Computed values

According to DD-RSH-CAM, the point defect Bi(Mg) in magnesium aluminate spinel has a Bi–O nearest-neighbour bond length for charge 0 of 2.12 angstrom, a Bi dopant offset from the lattice site at q = 0 of 0.32 angstrom, a Bi–O nearest-neighbour bond length for charge -1 of 2.15 angstrom and a Bi dopant offset from the lattice site at q = -1 of 0.46 angstrom.